Calculated properties

Q: What does ωB97X-D3(BJ) give for the product complex of the gas-phase protolysis Sc(Me-amd)Cp2 + HCl → Sc(Me-amd)CpCl + CpH (singlet; Me-amd: N,N'-dimethylacetamidinate)?
A: The scissile Sc–C bond distance is 3.00 angstrom, the Mayer bond order of the Sc–C bond broken in the reaction is 0.22, the scissile H–Cl bond distance is 2.86 angstrom, the Mayer bond order of the H–Cl bond broken in the reaction is 0.00, the scandium–chlorine distance for the bond that the reaction forms is 2.37 angstrom and the Sc-Cl MBO (bond formed on reaction) is 0.95.

Q: What does ωB97X-D3(BJ) give for the gas-phase ligand exchange ScCp2Cl + Al(CH3)3 → Sc(CH3)CpCl + Al(CH3)2Cp?
A: The Sc–C interatomic distance for the bond that reacts in the first reactant is 2.44 angstrom, the BO_Mayer(Sc–C) of the reacting bond in reactant 1 is 1.82, the Hirshfeld charge of Sc in the first reactant is 0.44 e, the length of the reacting Al–C bond in the second reactant is 1.96 angstrom, the Mayer's bond order for the reacting aluminum-carbon bond in the second-listed reactant is 1.05 and the Al Hirshfeld charge (reactant 2) is 0.59 e.